{"compound": "tetragonal SrSc₂O₂", "space_group": "I4/mmm", "method": "r²SCAN", "calculated band gap [eV]": 0.00}
{"compound": "cubic thorium monosilicide (ThSi)", "space_group": "Fm-3m", "method": "HSE", "calculated band gap [eV]": 0.00}